Computed values

Task: estimate the r²SCAN result for Y2CTe in R3m.
Answer: avg. Bader charge (Y) 1.80 e, avg. Bader charge (C) -2.29 e and avg. Bader charge (Te) -1.31 e

Q: What does r2SCAN+rVV10 give for C12H12FeO6 in P21/c?
A: The avg. Bader charge (Fe) is 1.66 e, the avg. Bader charge (H) is 0.26 e, the avg. Bader charge (C) is 0.24 e and the avg. Bader charge (O) is -1.28 e.

Task: estimate the r2SCAN+U+rVV10 result for KAgCoCl5 in C2/c.
Answer: avg. Bader charge (K) 0.88 e, avg. Bader charge (Ag) 0.86 e, avg. Bader charge (Co) 1.23 e and avg. Bader charge (Cl) -0.59 e

Task: estimate the r²SCAN result for Mg2RhAl6 in P-3m1.
Answer: avg. Bader charge (Mg) 1.58 e, avg. Bader charge (Rh) -4.25 e and avg. Bader charge (Al) 0.18 e